DFT results

[hybrid DFT (HSE06)] TaRh2Al in P4/mmm: C13 = 167.2 GPa, C33 = 392.2 GPa, C44 = 131.9 GPa, Poisson's ratio (Voigt–Reuss–Hill average) = 0.289, v_L (polycrystal) = 5.784 km s⁻¹, polycrystalline transverse sound velocity = 3.150 km s⁻¹
[DFT (PBEsol)] LiIn4F5 in I4/m: C13 = 30.81 GPa, C33 = 51.45 GPa, C44 = 29.33 GPa, Poisson's ratio (Voigt–Reuss–Hill average) = 0.316, v_L (polycrystal) = 3.046 km s⁻¹, polycrystalline transverse sound velocity = 1.581 km s⁻¹
[DFT (PBEsol)] CuPN2 in I-42d: C13 = 181.3 GPa, C33 = 355.2 GPa, C44 = 127.8 GPa, Poisson's ratio (Voigt–Reuss–Hill average) = 0.299, v_L (polycrystal) = 8.238 km s⁻¹, polycrystalline transverse sound velocity = 4.408 km s⁻¹
[DFT (PBEsol)] tetragonal TiZn₂Al in No. 123: C13 = 74.04 GPa, C33 = 196.9 GPa, C44 = 90.90 GPa, Poisson's ratio (Voigt–Reuss–Hill average) = 0.222, v_L (polycrystal) = 6.140 km s⁻¹, polycrystalline transverse sound velocity = 3.669 km s⁻¹
[DFT (PBEsol)] Hf2CAs in R3m: C13 = 144.7 GPa, C33 = 290.8 GPa, C44 = 139.3 GPa, ħω_p (directional average) = 4.489 eV, unscreened plasma energy in the basal plane = 4.709 eV, intraband plasma energy for polarisation parallel to the c axis = 4.014 eV
[DFT (PBEsol)] BeZn2S2Se in P3m1: C13 = 45.91 GPa, C33 = 159.0 GPa, C44 = 31.81 GPa, Poisson's ratio (Voigt–Reuss–Hill average) = 0.298, v_L (polycrystal) = 5.466 km s⁻¹, polycrystalline transverse sound velocity = 2.933 km s⁻¹
[DFT (PBEsol)] tetragonal AcAgOS in No. 129: C13 = 56.89 GPa, C33 = 93.31 GPa, C44 = 37.25 GPa, Poisson's ratio (Voigt–Reuss–Hill average) = 0.290, v_L (polycrystal) = 3.978 km s⁻¹, polycrystalline transverse sound velocity = 2.162 km s⁻¹
[DFT (PBEsol)] tetragonal MnCo₅P in No. 123: C13 = 181.1 GPa, C33 = 396.9 GPa, C44 = 165.8 GPa, largest atomic spin magnetic moment = 1.366 Bohr magnetons, Poisson's ratio (Voigt–Reuss–Hill average) = 0.260, v_L (polycrystal) = 7.259 km s⁻¹
[DFT (PBEsol)] tetragonal NbZnPt₂ in No. 123: C13 = 169.7 GPa, C33 = 361.0 GPa, C44 = 35.40 GPa, Poisson's ratio (Voigt–Reuss–Hill average) = 0.383, v_L (polycrystal) = 4.501 km s⁻¹, polycrystalline transverse sound velocity = 1.960 km s⁻¹
[hybrid DFT (HSE06)] trigonal Sr₃Li₂Mg₂P₄ in No. 164: C13 = 25.89 GPa, C33 = 89.39 GPa, C44 = 43.21 GPa, Poisson's ratio (Voigt–Reuss–Hill average) = 0.185, v_L (polycrystal) = 5.985 km s⁻¹, polycrystalline transverse sound velocity = 3.721 km s⁻¹
[DFT (PBEsol)] hexagonal Hf₂CrN in No. 194 (remark: not the ground state): C13 = 69.94 GPa, C33 = 290.1 GPa, C44 = 75.51 GPa, largest atomic spin magnetic moment = 2.066 Bohr magnetons, Poisson's ratio (Voigt–Reuss–Hill average) = 0.251, v_L (polycrystal) = 4.838 km s⁻¹
[DFT (PBEsol)] AgCu2Ga in P-6m2: C13 = 89.71 GPa, C33 = 217.0 GPa, C44 = 42.88 GPa, Poisson's ratio (Voigt–Reuss–Hill average) = 0.340, v_L (polycrystal) = 4.548 km s⁻¹, polycrystalline transverse sound velocity = 2.237 km s⁻¹
[hybrid DFT (HSE06)] tetragonal Y₂AuZn in No. 123: C13 = 46.76 GPa, C33 = 120.9 GPa, C44 = 45.09 GPa, Poisson's ratio (Voigt–Reuss–Hill average) = 0.262, v_L (polycrystal) = 4.034 km s⁻¹, polycrystalline transverse sound velocity = 2.292 km s⁻¹
[SG4] tetragonal CsKS in No. 131: C13 = 9.40 GPa, C33 = 30.63 GPa, C44 = 2.66 GPa, Poisson's ratio (Voigt–Reuss–Hill average) = 0.353, v_L (polycrystal) = 2.855 km s⁻¹, polycrystalline transverse sound velocity = 1.360 km s⁻¹
[DFT (PBEsol)] tetragonal BaPbCl₄ in No. 123: C13 = 24.77 GPa, C33 = 65.73 GPa, C44 = 8.08 GPa, Poisson's ratio (Voigt–Reuss–Hill average) = 0.354, v_L (polycrystal) = 3.455 km s⁻¹, polycrystalline transverse sound velocity = 1.642 km s⁻¹
[DFT (PBEsol)] TiAl3-type TaPt₃: C13 = 233.6 GPa, C33 = 420.5 GPa, C44 = 157.7 GPa, ħω_p (directional average) = 4.570 eV, unscreened plasma energy in the basal plane = 4.277 eV, intraband plasma energy for polarisation parallel to the c axis = 5.106 eV